Task: estimate the DFT-PBE result for In4S5Se (space group C2) (remark: without LO-TO splitting).
Answer: highest optical phonon frequency at Γ 310 cm⁻¹

Q: What does DFT-PBE give for the (010) facet of Bi2Na2S3Te (space group Cm) (10.4 Å film)?
A: The theoretical E_g^dir is 0.946 eV.